When one impact of a neutral 25 eV Kr atom on (2×1)-reconstructed silicon (100) surface with one bromine atom bonded to each dimer atom (incident along the normal, aimed at a point 0.1 Å from the highest Si atom, on a line that passes 0.77 Å from Br 2.1 Å above the top and 0.10 Å from Si at the top, slab at 0 K, at the moment of the greatest force on the projectile) is calculated with r2SCAN+rVV10 on r2SCAN geometries (remark: not checked against measurements; one trajectory, not a mean), the potential energy U, with U = 0 for the slab at rest and the projectile infinitely far away is 11.47 eV.